Computed values

B3 AlP, +3% equibiaxial strain in (111), other strain components zero; GW (G0W0@PBE); theoretical E_gap 2.25 eV; vs expt.: unstrained AlP (F-43m): band gap = 2.45 eV (300 K, indirect)
rock-salt ScN [Fm-3m], +2.4% uniaxial strain along [110], other dimensions held; SCAN; theoretical E_gap 0.27 eV; vs expt.: unstrained ScN (Fm-3m): band gap = 0.9 eV
tetragonal Hf3ZrO8 [P-42m], -3.6% equibiaxial strain in (001), other strain components zero; WC; theoretical E_gap 4.23 eV
hexagonal CdS [P-6m2]; LDA (VWN); theoretical E_gap 0.00 eV; vs expt.: CdS (greenockite, P63mc): band gap = 2.4 eV
Be2SeS [P-4m2]; HSE06@PBE; theoretical E_gap 3.41 eV
C [Fd-3m]; B3LYP; theoretical E_gap 6.12 eV; vs expt.: band gap = 5.4 eV (diamond, 298 K)
tetragonal PbTiO3 [P4mm], uniaxial strain ∥ [001]: +2.4%; HSE06; theoretical E_gap 3.29 eV
As2Sb2Se3Te3 [Cm], at 4.5 GPa; PBE+D3(BJ); theoretical E_gap 0.00 eV